First-principles data

rVV10 gives CoMg2In2 (P4/mmm) (remark: doubtful: the cell and its end members may not have kept one structure) a mixing enthalpy with respect to Pm-3m CoIn4 and Pm-3m CoMg4 of -32.94 meV per atom.